First-principles data

crystal, symmetry, system, theory, remark, result, experimental value
AlFe4CuTe8, P-42m, -, DFT-PBEsol, not the ground state, volume 25.9 Å³ per atom, -
ordered Mg0.5Cd0.5Te, Pmn2_1, -, BEEF-vdW, -, calculated band gap 1.52 eV, -
InBi3S6, R-3m, "R-3m-type order, 0% pairs of dissimilar atoms", PET-OMat-S+D3(BJ) (machine-learned potential), -, energy relative to the R3m order 4.268 meV/atom, -
FePdNi6, P4/mmm, -, PBEsol+DMFT, -, largest lasting moment of a d shell in the paramagnet 2.574 μB; largest instantaneous moment of a d shell 2.791 μB, -
PbTm3B, Pm-3m, using the Tm3PbC cell parameters, DFT-PBEsol, -, magnetic moment 0.93 μB per atom, -
Se, P2_1, -, DFT (LDA), doubtful, bulk modulus 21 GPa, Se (phase not stated): bulk modulus = 9.1 GPa (measurement temperature between 1 and 300 K)
CoFeMn2O4, I-4, -, hybrid DFT (HSE06), not the ground state, magnetic moment 2.12 μB per atom, -
YInK2I6, R3, -, hybrid DFT (HSE06), -, electron effective mass 0.74 electron masses, -
PtBaTeO6, P312, -, hybrid DFT (HSE06), -, calculated band gap 3.91 eV, -
Cd2CoMn, P4/mmm, -, DFT (r2SCAN), -, lowest optical phonon at the zone centre (negative if imaginary) 98.05 cm⁻¹, -
SrPdH6, R-3m, -, WC, -, formation energy -0.32 eV per atom, -
R-Nb2O5, -, -, AM05, -, hole mass (harmonic mean over directions) 1.970 m_e, -